{"compound": "SiC", "space_group": "P3m1", "system": "under +3.38% shear between [0001] and [1-100]", "method": "GGA-PBEsol", "E_strain [meV/atom]": 5.921, "τ [GPa]": 5.443}